## amorphous In-Zn oxide (In:Zn = 1:3), O atom (bonded to 3 Zn; to 4 Zn without the defect; 2.07 Å from the defect) at an O vacancy (charge +2; the missing O was bonded to 4 Zn; nearest metals Zn at 1.8 Å, Zn at 1.9 Å, Zn at 2.0 Å, Zn at 2.1 Å and Zn at 3.0 Å)
LAK on r2SCAN geometries results
remark: such values missed their lab check; a learned potential made the glass
¹⁷O QCC (C_Q): 3.50 MHz